Q: What does HSE06 on r²SCAN geometries give for an O atom (bonded to 2 Ga and 1 Zn; 2.87 Å from the defect) at an O vacancy (charge 0; the missing O was bonded to 2 Ga and 2 Zn; nearest metals Zn at 1.5 Å, Ga at 1.5 Å, Zn at 2.3 Å, Ga at 2.3 Å and Ga at 3.5 Å) in non-crystalline In–Ga–Zn oxide with [In]:[Ga]:[Zn] = 1:3:2 (remark: such values missed their lab check; a learned potential made the glass)?
A: The NQCC C_Q for ¹⁷O is 4.76 MHz.

Task: estimate the LAK on r²SCAN geometries result for an O atom (bonded to 2 In and 1 Ga; 2.87 Å from the defect) at an O vacancy (charge +2; the missing O was bonded to 3 In and 1 Zn; nearest metals In at 2.2 Å, In at 2.4 Å, Zn at 2.7 Å, In at 2.7 Å and Zn at 2.9 Å) in non-crystalline In–Ga–Zn oxide with [In]:[Ga]:[Zn] = 3:1:1 (remark: such values missed their lab check; a learned potential made the glass).
Answer: NQCC C_Q for ¹⁷O -3.88 MHz

Q: What does HSE06 on r²SCAN geometries give for an O atom (bonded to 1 In and 2 Ga; 3.21 Å from the defect) at an O vacancy (charge 0; the missing O was bonded to 2 In and 2 Ga; nearest metals Ga at 1.7 Å, In at 2.3 Å, Ga at 2.4 Å, In at 2.5 Å and Ga at 3.5 Å) in amorphous oxide of In and Ga in the atomic ratio 3:1 (remark: such values missed their lab check; a learned potential made the glass; the structure isn't a minimum in HSE06; it may ionize in a larger cell)?
A: The NQCC C_Q for ¹⁷O is 3.87 MHz.

Task: estimate the DFT (r2SCAN) result for an O atom (neighbours Zn at 1.87 Å (which has 3 O), Zn at 1.94 Å (4 O), Zn at 2.03 Å (4 O), Zn at 2.14 Å (4 O); 2.28 Å from the defect) at an O vacancy (charge +2; the missing O was bonded to 1 In and 2 Zn; nearest metals Zn at 2.1 Å, Zn at 2.1 Å, In at 2.5 Å, In at 3.4 Å and Zn at 3.5 Å) in amorphous oxide of In and Zn in the atomic ratio 1:1 (remark: such values missed their lab check; a learned potential made the glass).
Answer: NQCC C_Q for ¹⁷O 4.43 MHz and quadrupole asymmetry parameter η 0.63

Q: What does LAK on r²SCAN geometries give for an O atom (bonded to 3 Ga; 2.11 Å from the defect) at an O vacancy holding one H (charge +1; as H on metal; the missing O was bonded to 1 In and 2 Ga; nearest metals Ga at 1.8 Å, Ga at 1.9 Å, In at 2.1 Å, Ga at 3.0 Å and Ga at 3.3 Å) in amorphous oxide of In and Ga in the atomic ratio 1:2 (remark: such values missed their lab check; a learned potential made the glass)?
A: The NQCC C_Q for ¹⁷O is 4.50 MHz.

Q: What does DFT (r2SCAN) give for an O atom (bonded to 2 In and 2 Ga at 1.93 to 2.46 Å) in non-crystalline In–Ga–Zn oxide with [In]:[Ga]:[Zn] = 3:2:1 (defect-free quenched configuration #8) (remark: such values missed their lab check; a learned potential made the glass)?
A: The NQCC C_Q for ¹⁷O is 2.76 MHz and the quadrupole asymmetry parameter η is 0.30.

Task: estimate the LAK on r²SCAN geometries result for an O atom (bonded to 3 In and 1 Zn; 3.06 Å from the defect) at an O vacancy (charge 0; the missing O was bonded to 2 In and 2 Ga; nearest metals Ga at 1.6 Å, In at 1.8 Å, In at 2.5 Å, Ga at 2.8 Å and Zn at 2.9 Å) in non-crystalline In–Ga–Zn oxide with [In]:[Ga]:[Zn] = 2:3:1 (remark: such values missed their lab check; a learned potential made the glass).
Answer: NQCC C_Q for ¹⁷O 2.70 MHz

Task: estimate the DFT (r2SCAN) result for an O atom (bonded to 3 In and 1 Zn; 2.90 Å from the defect) at an O vacancy holding one H (charge +1; as H on metal; the missing O was bonded to 4 In; nearest metals In at 2.0 Å, In at 2.3 Å, In at 2.5 Å, In at 2.9 Å and Zn at 3.4 Å) in amorphous In-Zn oxide (In:Zn = 5:1) (remark: such values missed their lab check; a learned potential made the glass).
Answer: NQCC C_Q for ¹⁷O -2.03 MHz and quadrupole asymmetry parameter η 0.65

Task: estimate the LAK on r²SCAN geometries result for an O atom (bonded to 2 In, 1 Ga and 1 Zn; 3.63 Å from the defect) at interstitial H (charge +1; as a hydroxyl; nearest metals Ga at 2.4 Å, In at 2.5 Å, Zn at 2.6 Å, Zn at 2.7 Å and In at 3.2 Å) in non-crystalline In–Ga–Zn oxide with [In]:[Ga]:[Zn] = 2:1:3 (remark: such values missed their lab check; a learned potential made the glass; includes a lasting rearrangement of the glass).
Answer: NQCC C_Q for ¹⁷O 2.34 MHz

Task: estimate the DFT (r2SCAN) result for an O atom (neighbours Ga at 1.83 Å (which has 5 O), Ga at 2.00 Å (5 O), In at 2.08 Å (6 O); 2.41 Å from the defect) at interstitial H (charge -1; as H on metal; nearest metals Ga at 1.5 Å, Ga at 2.7 Å, Ga at 2.8 Å, Ga at 2.9 Å and Ga at 3.1 Å) in amorphous oxide of In and Ga in the atomic ratio 1:5 (remark: such values missed their lab check; a learned potential made the glass; usually not the lowest form at this charge).
Answer: NQCC C_Q for ¹⁷O 6.24 MHz and quadrupole asymmetry parameter η 0.24

Task: estimate the LAK on r²SCAN geometries result for an O atom (bonded to 3 In and 1 Ga; to 2 In and 1 Ga without the defect; 2.55 Å from the defect) at interstitial H (charge -1; as H on metal; nearest metals In at 1.7 Å, Ga at 2.6 Å, In at 2.8 Å, In at 3.0 Å and In at 3.4 Å) in amorphous In-Ga oxide (In:Ga = 2:1) (remark: such values missed their lab check; a learned potential made the glass; usually not the lowest form at this charge; includes a lasting rearrangement of the glass).
Answer: NQCC C_Q for ¹⁷O 4.37 MHz

Q: What does DFT (r2SCAN) give for an O atom (bonded to 1 Ga and 3 Zn; 2.54 Å from the defect) at an O vacancy (charge +2; the missing O was bonded to 1 Ga and 2 Zn; nearest metals Zn at 2.3 Å, Zn at 2.6 Å, Ga at 2.9 Å, Zn at 3.1 Å and Zn at 3.1 Å) in amorphous oxide of Ga and Zn in the atomic ratio 1:2 (remark: such values missed their lab check; a learned potential made the glass)?
A: The NQCC C_Q for ¹⁷O is -3.18 MHz and the quadrupole asymmetry parameter η is 0.35.

Q: What does LAK on r²SCAN geometries give for an O atom (of a hydroxyl; neighbours In at 2.22 Å (which has 5 O), In at 2.23 Å (5 O), In at 2.23 Å (6 O); H at 1.019 Å; 1.02 Å from the defect) at interstitial H (charge +1; as a hydroxyl; nearest metals Ga at 2.4 Å, In at 2.6 Å, In at 2.6 Å, In at 2.7 Å and In at 2.9 Å) in amorphous oxide of In and Ga in the atomic ratio 1:1 (remark: such values missed their lab check; a learned potential made the glass)?
A: The NQCC C_Q for ¹⁷O is -3.81 MHz and the quadrupole asymmetry parameter η is 0.66.

Q: What does LAK on r²SCAN geometries give for an O atom (bonded to 1 Ga and 2 Zn; 2.72 Å from the defect) at interstitial H (charge +1; as a hydroxyl; nearest metals Zn at 2.5 Å, Ga at 2.5 Å, Ga at 2.5 Å, Ga at 2.6 Å and Zn at 2.8 Å) in amorphous oxide of Ga and Zn in the atomic ratio 1:1 (remark: such values missed their lab check; a learned potential made the glass; includes a lasting rearrangement of the glass)?
A: The NQCC C_Q for ¹⁷O is 3.51 MHz.

Task: estimate the HSE06 on r²SCAN geometries result for an O atom (neighbours Zn at 1.95 Å (which has 5 O), In at 2.10 Å (6 O), In at 2.20 Å (5 O), In at 2.36 Å (6 O); 2.47 Å from the defect) at interstitial H (charge -1; as H on metal; nearest metals Zn at 2.0 Å, In at 2.0 Å, Zn at 2.0 Å, Zn at 2.3 Å and Zn at 3.1 Å) in amorphous oxide of In and Zn in the atomic ratio 2:1 (remark: such values missed their lab check; a learned potential made the glass; it may ionize in a larger cell; usually not the lowest form at this charge).
Answer: NQCC C_Q for ¹⁷O 2.36 MHz and quadrupole asymmetry parameter η 0.82

Task: estimate the DFT (r2SCAN) result for an O atom (bonded to 1 Ga and 3 Zn; to 1 Ga and 2 Zn without the defect; 3.08 Å from the defect) at interstitial H (charge -1; as H on metal; nearest metals Zn at 1.5 Å, Zn at 2.0 Å, Zn at 2.7 Å, Zn at 2.8 Å and Zn at 3.0 Å) in amorphous oxide of Ga and Zn in the atomic ratio 1:5 (remark: such values missed their lab check; a learned potential made the glass; usually not the lowest form at this charge).
Answer: NQCC C_Q for ¹⁷O 3.78 MHz and quadrupole asymmetry parameter η 0.24